Calculations on As on N's site next to Ca on Ga's site in wurtzite GaN (P63mc) (in its lowest form at each charge) with HSE06 (remark: its two charges lie on unlike sites or axes; a charge isn't stable at this strain; not checked against measurements) yield a (+1/0) charge transition level above the VBM at +2% biaxial strain in the (001) plane of 0.268 eV.
Calculations on a Mg–Y defect pair (MgAl–YAl) in 2H-aluminium nitride (in its lowest form at each charge) with HSE06 (remark: a charge isn't stable at this strain; not checked against measurements) yield a (+1/0) charge transition level above the VBM at +2% biaxial strain in the (001) plane of -0.088 eV.
Calculations on N on C's site next to interstitial H in 4H-SiC (P63mc) (in its lowest form at each charge) with HSE06 (remark: the pair may not be bound; it may have changed its form; not checked against measurements) yield a (+2/0) charge transition level above the VBM at +2% biaxial strain in the (001) plane of 1.130 eV.
Calculations on F on O's site next to Mg on Al's site in theta-Al2O3 (C2/m) (in its lowest form at each charge) with HSE06 (remark: its two charges lie on unlike sites or axes; a charge isn't stable at this strain; not checked against measurements) yield a (0/-2) charge transition level above the VBM at +2% biaxial strain in the (001) plane of 6.420 eV.